According to r2SCAN+rVV10, Ge$_5$Se$_4$S (Pnma, orthorhombic) has a formation enthalpy of -0.22 eV atom⁻¹.

At the r2SCAN+rVV10 level, Ba$_5$Ti$_4$Ge(BO$_3$)$_{10}$ (R$\bar{3}$c, rhombohedral) shows a formation enthalpy of -3.00 eV atom⁻¹.

According to r2SCAN, SrIn$_2$WTe$_6$ (P$\bar{1}$, triclinic) has a formation enthalpy of -0.54 eV atom⁻¹.

At the r2SCAN level, SrC$_2$ (Pmna, orthorhombic) shows a formation enthalpy of 0.04 eV atom⁻¹. When SrC2 (tetragonal, I4/mmm) is measured, the formation enthalpy is -75 kJ/mol (298.15 K).

At the r2SCAN level, TaSn (Pnma, orthorhombic) shows a formation enthalpy of 0.19 eV atom⁻¹.

At the r2SCAN+U level, Pr$_2$NiO$_4$ (P4$_2$/ncm, tetragonal) shows a formation enthalpy of -2.94 eV atom⁻¹.

According to r2SCAN+U, Cu$_3$GeSi$_2$O$_9$ (Pmma, orthorhombic) has a formation enthalpy of -1.93 eV atom⁻¹.

According to r2SCAN, Au3BO4 (C2) has a formation enthalpy of -0.77 eV atom⁻¹.

According to r2SCAN+U, Ni2ZrO4 (Pc) has a formation enthalpy of -2.29 eV atom⁻¹.

At the r2SCAN+rVV10 level, HgGa6SnAs8 (F-43m) shows a formation enthalpy of -0.30 eV atom⁻¹.

According to r2SCAN, SrYO2 (P2/m) has a formation enthalpy of -3.02 eV atom⁻¹.

According to r2SCAN, MnPdGe$_2$ (P2$_1$, monoclinic) has a formation enthalpy of -0.15 eV atom⁻¹.

According to r2SCAN+rVV10, Mo$_3$GeAs$_4$ (P$\bar{4}$n2, tetragonal) has a formation enthalpy of -0.14 eV atom⁻¹.

At the r2SCAN+rVV10 level, Mg2In2Te5 (R-3m) (no spin) shows a formation enthalpy of -0.68 eV atom⁻¹.

According to r2SCAN+rVV10, HfP$_2$Se$_6$ (R3, rhombohedral) has a formation enthalpy of -0.58 eV atom⁻¹.

According to r2SCAN, MnFe$_3$B$_3$ (Pnma, orthorhombic) has a formation enthalpy of -0.30 eV atom⁻¹.